Computed values

## CuMgO2 [P-6m2]
r²SCAN results
N(E) within ~0.4 eV of EF: 0.394 states/eV per atom

## Ti2TaNbRu4 [P4/mmm]
GGA-PBEsol results
remark: doubtful
N(E) within ~0.4 eV of EF: 0.804 states/eV per atom

## AlGaNAs [P3m1]
PET-OMat-S (machine-learned potential) results
volume per atom: 17.1 A^3/atom

## PbSb2Te4, sheet, two layers, parallel, Te over Sb
GGA-PBE results
ionization energy: 4.80 eV

## Bi2Te3, freestanding sheet, bilayer, 180° twist, Te above subsurface Te
PBE+D3(BJ) results
length of lattice vector a: 4.344 Å
average nearest-neighbour interatomic distance: 3.092 Å
geometric thickness (center to center of the outermost atoms): 17.92 Å
centre-to-centre interlayer spacing: 10.35 Å

## Hg2SeTe [P3m1]
MACE-MPA-0 (machine-learned potential) results
formation energy: -0.19 eV/atom

## Ta2N [R-3m]
DFT-LDA results
formation energy: -1.01 eV/atom
measured: Ta2N (phase not stated): formation enthalpy = -65 kcal/mol (298 K)

## SnCsI2Br perovskite [P4/mmm]
r²SCAN results
formation energy: -1.27 eV/atom

## MnCdPI [P3m1]
GGA-PBEsol results
magnetic moment per atom: 1.01 μB/atom

## Be2IBr3 [Cm]
r2SCAN+D3(BJ) results
I–neighbour distance averaged over the 2 closest atoms: 2.416 Å

## BiSbSTe2, freestanding sheet
PBE+D3(BJ) results
formation energy: -0.19 eV/atom

## AgCu2Sn [P3m1]
PET-OMAD-S (machine-learned potential) results
formation energy: 0.23 eV/atom

## VSiC2 [P63mc]
vdW-DF-cx results
calculated VBM–CBM gap: 0.00 eV

## PdPtAu2 [P-6m2], 1 + 1 superlattice
PET-OMat-S (machine-learned potential) results
compression modulus: 166 GPa

## SnCs2Br3Cl3 [R3m], 1:1 superlattice
PET-MAD-S 1.6 (machine-learned potential) results
elastic-constant Debye temperature TD: 117.0 K

## InSe, freestanding sheet, bilayer, 0° twist, Se at the hollow site
r²SCAN results
ionization energy: 5.91 eV

## WSeTe, freestanding sheet, bilayer, 180° twist, Te above a hollow site
DFT-LDA results
remark: doubtful
ionization energy: 5.53 eV

## TiHfN [Pmn21]
PET-MAD-S 1.6 (machine-learned potential) results
volume per atom: 13.8 A^3/atom

## Mn2SrBaO6 [P-6m2], 1:1 superlattice
HSE results
maximum atom-resolved spin moment: 2.933 Bohr magnetons

## SnSTe, freestanding sheet
rev-vdW-DF2 results
remark: doubtful
work function Φ: 5.74 eV

## Sn2CuCoAg4 [Pm], 2:2 superlattice
DFT-LDA results
remark: doubtful: it includes the strain energy of another functional's geometry
formation energy: 0.09 eV/atom

## MoS2, freestanding sheet, 2L, parallel, top-layer S over bottom-layer Mo
r²SCAN results
remark: doubtful
ionization energy: 5.60 eV

## FePtB2 [Pmc21]
SCAN results
remark: doubtful: it includes the strain energy of another functional's geometry
formation energy: -0.06 eV/atom

## NbTaCN [P3m1]
GGA-PBE results
formation energy: -0.73 eV/atom